Computed values

formula, space group, system, theory, remark, result
SiGe (F-43m) with Bi replacing 3.7% of the Ge atoms (8.7×10²⁰ cm⁻³), -, "ordered alloy, neutral dopants in a periodic supercell, undoped r2SCAN lattice parameters, without SOC", HSE06 on r²SCAN geometries, this method missed its lab check, computed change in the band gap (undoped host with as many electrons in jellium) -0.036 eV; optical effective mass (undoped host with as many electrons in jellium) 0.361 m_e; unscreened plasma energy (undoped host with as many electrons in jellium) 1.82 eV
a-SiO2 with OH coverage of 4.1 nm⁻², -, "F atom (in CF2; bonded to C; one of 2 alike) of reacted CF2 (inserted into a surface Si-O bond), surface coverage 0.69 nm⁻²", r²SCAN ΔSCF on r²SCAN+rVV10 geometries, "its lab check passed, but had no case like this; one small patch, and a learned potential made the glass; the surface is metastable, as it has a lower form; other products may be lower", "core-level F 1s binding energy (from the vacuum level of the adsorbate-free surface, calibrated to one measured line) 692.31 eV"
amorphous InGaZnO4, -, "O atom (bonded to 2 In and 1 Ga; 3.69 Å from the defect) at an O vacancy holding one H (charge +1; as H on metal; the missing O was bonded to 3 In and 1 Ga; nearest metals In at 1.9 Å, In at 2.1 Å, Ga at 2.4 Å, In at 2.4 Å and Ga at 3.3 Å)", LAK on r²SCAN geometries, such values missed their lab check; a learned potential made the glass; includes a lasting rearrangement of the glass, quadrupole coupling C_Q of ¹⁷O 4.14 MHz
surface vacancy on fcc Ir(331), -, "in a larger supercell of 180 lattice sites, no surface reconstruction", PBEsol, not checked against measurements, formation energy (against the bulk) 0.84 eV
sublimation 1/2 Cd2(S2CNEt2)4(s) → CdC10H20N2S4(g), -, "molecular crystal in the P21/c structure, primitive cell of 2 formula units", PBE0-D4//rev-vdW-DF2, the same calculation in rev-vdW-DF2 missed its lab check on differences between like compounds, static sublimation energy (no vibrations) 158.4 kJ/mol; sublimation enthalpy at 298 K 154.8 kJ/mol
gas-phase dissociation BH2(iPr)⁺ → BH2 + iPr⁺, -, -, ωB97M-V//ωB97X-D3(BJ), not checked against measurements, dissociation energy at 0 K 1.96 eV
"InMe3 adsorbed on hydroxylated monoclinic ZrO2(-111), with 4.5 bridging OH per nm²", -, "coverage 0.75 per nm², intact", r²SCAN+rVV10, a bond of the surface opens, deformation energy of the surface 0.50 eV; deformation energy of the adsorbate 0.59 eV; interaction energy of the deformed adsorbate and surface -2.50 eV; nonlocal dispersion term of the adsorption energy -0.43 eV
gaseous SiMe2Ph, -, name: dimethyl(phenyl)silicon, r²SCAN-D4//ωB97X-D3(BJ), not checked against measurements, vertical ionization energy 6.86 eV; adiabatic ionization energy 5.98 eV; vertical electron affinity 0.59 eV; adiabatic electron affinity 1.01 eV; anion vertical detachment energy 1.53 eV
α-Al2O3, R-3c, "P on O's site, charge +5, P relaxed off the site, like an interstitial beside a vacancy, no free-carrier scattering, 1e20 defects/cm³, averaged over directions", HSE06 (partly with r²SCAN force constants) + T-matrix and Boltzmann transport, the same calculation in r2SCAN missed its lab check on dopants that give free carriers, lattice thermal conductivity at 300 K (with only the defect's mass change) 36.4 W/(m K)
tetragonal BaTiO3, P4mm, La on Ti's site, DD-RSH-CAM, the perfect host is probably unstable at 0 K; less sure for a partly filled d or f shell; this method missed its lab check, transition level above valence band (0/-1) 1.03 eV; transition level below conduction band (0/-1) 3.33 eV
P in place of N at the 180° domain wall on (21-30) in wurtzite AlN, -, "an IDB* with a kink every 2½ cells, whose step moves those kinks, charge 0, one defect per 82 Å² of wall", LDA on r²SCAN+rVV10 geometries, not checked against measurements, size of its energy difference between the two domains 0.000 eV
gaseous SnEt2, -, name: diethyltin, ωB97M-V without VV10//ωB97X-D3(BJ), not checked against measurements, mean static electronic polarizability 15.1 Å³